## gas-phase dissociation C5Me5 → C9H12 (SMILES CC1=C(C)C(C)=C(C)[C]1) + CH3, parent molecule: pentamethylcyclopentadienyl radical
r²SCAN-D4//ωB97X-D3(BJ) results
remark: not checked against measurements
D_0: 4.19 eV

## gas-phase dissociation guan → (CH3)2NCNCH(CH3)2 + NiPr, parent molecule: the neutral radical of the N,N'-diisopropyl-2-dimethylamidoguanidinato ligand
B2GP-PLYP-D3(BJ)//ωB97X-D3(BJ) results
remark: not checked against measurements
D_0: 3.12 eV

## dissociation of IrBr(CO)3 into Ir(CO)3 and Br in the gas phase
CCSD(T)//ωB97X-D3(BJ) results
remark: not checked against measurements
D_0: 3.54 eV

## dissociation of RhCl2 into RhCl and Cl in the gas phase
ωB97M-V//ωB97X-D3(BJ) results
remark: not checked against measurements
D_0: 3.06 eV

## gas-phase dissociation SiMe2(OH)2 → SiMe(OH)2 + CH3
ωB97M-V//ωB97X-D3(BJ) results
remark: not checked against measurements
D_0: 4.13 eV

## gas-phase dissociation MoCl3(OiPr) → MoCl3 + OiPr
PBE0-D3(BJ)//ωB97X-D3(BJ) results
remark: not checked against measurements
D_0: 3.33 eV

## gas-phase dissociation Mg(iPr)Cl → Mg(iPr) + Cl
ωB97M-V//ωB97X-D3(BJ) results
remark: not checked against measurements
D_0: 4.88 eV

## the gas-phase dissociation Cr(PF3)2 → Cr(PF3) + PF3
r²SCAN-D4//ωB97X-D3(BJ) results
remark: not checked against measurements
D_0: 0.47 eV

## gas-phase dissociation MnMe(CO)2 → MnMe(CO) + CO
B2GP-PLYP-D3(BJ)//ωB97X-D3(BJ) results
remark: not checked against measurements; spin-contaminated; a structure keeps a stray imaginary mode
D_0: 0.59 eV

## the gas-phase dissociation As2H4 → AsH2 + AsH2, parent molecule: diarsane
r²SCAN-D4//ωB97X-D3(BJ) results
remark: not checked against measurements
D_0: 1.99 eV

## gas-phase dissociation CH2(SiMe3)2 → CH2SiMe3 + SiMe3, parent molecule: bis(trimethylsilyl)methane
PBE0-D3(BJ)//ωB97X-D3(BJ) results
remark: not checked against measurements
D_0: 3.79 eV

## gas-phase dissociation P(OEt) → P + OEt
ωB97M-V//ωB97X-D3(BJ) results
remark: not checked against measurements; a structure keeps a stray imaginary mode
D_0: 3.30 eV

## AsCl → As + Cl (gas phase)
B2GP-PLYP-D3(BJ)//ωB97X-D3(BJ) results
remark: not checked against measurements
D_0: 3.08 eV

## gas-phase dissociation AlMe2(OH2) → AlMe(OH2) + CH3
r²SCAN-D4//ωB97X-D3(BJ) results
remark: not checked against measurements
D_0: 2.22 eV

## the gas-phase dissociation CuClBr → CuCl + Br
PBE0-D3(BJ)//ωB97X-D3(BJ) results
remark: not checked against measurements; the double hybrid and the other functionals disagree
D_0: 2.33 eV

## gas-phase dissociation Hf(OtBu)4 → Hf(OtBu)3 + OtBu
B2GP-PLYP-D3(BJ)//ωB97X-D3(BJ) results
remark: not checked against measurements
D_0: 5.38 eV

## the gas-phase dissociation Ru(CO)2(CNMe) → Ru(CO)2 + CNMe, CNMe: methyl isocyanide
B2GP-PLYP-D3(BJ)//ωB97X-D3(BJ) results
remark: not checked against measurements
D_0: 2.02 eV

## the gas-phase dissociation CCl2 → CCl + Cl
PBE0-D3(BJ)//ωB97X-D3(BJ) results
remark: not checked against measurements
D_0: 3.35 eV

## the gas-phase dissociation Si(O)H(OH) → SiH(OH) + O
ωB97M-V//ωB97X-D3(BJ) results
remark: not checked against measurements
D_0: 6.21 eV

## gas-phase dissociation SnMe4 → SnMe3 + CH3
CCSD(T)//ωB97X-D3(BJ) results
remark: not checked against measurements
D_0: 3.01 eV

## gas-phase dissociation PEt2 → PEt + C2H5
r²SCAN-D4//ωB97X-D3(BJ) results
remark: not checked against measurements
D_0: 2.59 eV

## reaction Mo(CO)(PF3)(g) → Mo(PF3)(g) + CO(g)
ωB97M-V//ωB97X-D3(BJ) results
remark: not checked against measurements; a ground state's spin is unsure
D_0: 1.68 eV

## the gas-phase dissociation ReBr5 → ReBr4 + Br
B2GP-PLYP-D3(BJ)//ωB97X-D3(BJ) results
remark: not checked against measurements
D_0: 2.31 eV

## the gas-phase dissociation GaCl2(OPh) → GaCl2 + OPh
B2GP-PLYP-D3(BJ)//ωB97X-D3(BJ) results
remark: not checked against measurements; spin-contaminated
D_0: 3.17 eV